compound; space group; case; theory; mean atomic volume [Å3/atom]
Si3P4; I-42m; no spin; r2SCAN; 19.1
ScMgAl2; Fm-3m; -; r2SCAN; 18.8
Br6 K2 Ru1; P2_1/c; -; r2SCAN; 31.1
Bi1 Ir1 Se1; P2_13; no spin; r2SCAN; 21.3